Computed values

compound, case, functional, remark, Gibbs energy barrier at 25 °C (largest rise from the reactants or any minimum reached first) [kJ/mol], "log10 of the Eyring rate per bond in s⁻¹ (25 °C, 1 mol/L of etchant)"
the aqueous cleavage of the Ge-O bond of Ge(OGeH3)2(OH)-OGeH3 (a cluster model of GeO2) by F⁻, "3 further explicit waters, etchant at 1 mol/L, associative path", ωB97M-V/C-PCM//B3LYP-D4, this method missed its lab check, 62.9, 1.8